DFT results

BN in F-43m, C on N's site next to a vacancy of N, charge +1, spin 1/2, about Cs symmetry, nucleus: B with 3 N at 1.57 Å and 1 C at 1.62 Å, 5.28 Å from the atom with the most spin by PBEsol on HSE06 geometries → isotropic ¹¹B hyperfine coupling constant 12.3 MHz, ¹¹B anisotropic hyperfine constant b (A∥ = a + 2b) 2.12 MHz, CQ(¹¹B) -0.75 MHz, net spin within the atom's Voronoi cell 0.019 electrons